Calculated properties

B substituting for C (next to 3 Si and 1 Sn) in Sn2Si3C4Ge (space group P3m1) (1 in 16) was studied in GGA-PBEsol (remark: doubtful: it includes the strain energy of another functional's geometry), where its substitution energy equals -1.28 eV.

Within GGA-PBE, Te incorporated on the Br sublattice (Te_{Br}) in RbSn₂AsBr₂ (space group P6̄m2) (1 out of 8) (remark: doubtful: it includes the strain energy of another functional's geometry) is found to have a substitution energy of 1.42 eV.

Au incorporated on the Al sublattice (Au_{Al}) in TaAl₃ (space group Pm3̄m) (1 out of 24) was studied in MACE-MPA-0 (machine-learned potential), where its substitution energy equals -1.19 eV.

Re incorporated on the Mo sublattice (Re_{Mo}) in WMoS₂Se₂ (space group P3m1) (1 out of 4) was studied in DFT-LDA (remark: doubtful: it includes the strain energy of another functional's geometry), where its substitution energy equals 1.86 eV.

Within r2SCAN meta-GGA, Ta incorporated on the Ti sublattice (Ta_{Ti}) in ordered Zr₀.₅Ti₀.₅O₂ (space group I4̄m2) (-1% biaxial strain in the (001) plane, 1/5 doping) (remark: doubtful: it includes the strain energy of another functional's geometry) is found to have a substitution energy of 0.93 eV.

Pt incorporated on the Cu sublattice (Pt_{Cu}) in C15 MgCu₂ (1 out of 16) was studied in PET-OMat-S (machine-learned potential), where its substitution energy equals -1.18 eV.

B incorporated on the C sublattice (B_{C}) in Ti₄CN₃ (space group R3̄m) (1 out of 4) was studied in SevenNet-0 (machine-learned potential), where its substitution energy equals 0.97 eV.

Within GGA-PBEsol, Cu substituting for Zn in CdZnTi2O6 (space group R3) (1 in 4) is found to have a substitution energy of 2.38 eV.

Within optB88-vdW, Hg incorporated on the Cd sublattice (Hg_{Cd}) in SrCdPI (space group Pmm2) (1 out of 8) (remark: doubtful: it includes the strain energy of another functional's geometry) is found to have a substitution energy of 0.28 eV.

Within GGA-PBE, As substituting for Sb in rhombohedral Sb (space group R-3m) (1 in 32) is found to have a substitution energy of 0.07 eV.

Mg incorporated on the Cd sublattice (Mg_{Cd}) in Ti₂CdPb (space group Pmmm) (1 out of 8) was studied in SevenNet-l3i5 (machine-learned potential), where its substitution energy equals 0.09 eV.

Mn incorporated on the Co sublattice (Mn_{Co}) in CoCr₂O₄ (space group I4₁/amd) (1 out of 4) was studied in GGA-PBEsol, where its substitution energy equals -1.28 eV.

Zn incorporated on the Cd sublattice (Zn_{Cd}) (site 4 of 5) in MgCd₅Te₆ (space group P3m1) (1 out of 15) was studied in GGA-PBEsol, where its substitution energy equals 0.03 eV.

Within GGA-PBEsol, In incorporated on the Si sublattice (In_{Si}) (site 2 of 5) in ordered Si₂.₅Ge₁.₅C (space group Cm) (1 out of 15) (remark: doubtful: it includes the strain energy of another functional's geometry) is found to have a substitution energy of -1.18 eV.

Zn incorporated on the Ga sublattice (Zn_{Ga}) in GaP (space group P3m1) (1 out of 18) was studied in DFT-LDA (remark: doubtful: it includes the strain energy of another functional's geometry), where its substitution energy equals 0.74 eV.

Within GGA-PBEsol, Zn incorporated on the Ga sublattice (Zn_{Ga}) in In₂GaAlN₄ (space group P2₁) (1 out of 4) is found to have a substitution energy of 2.34 eV.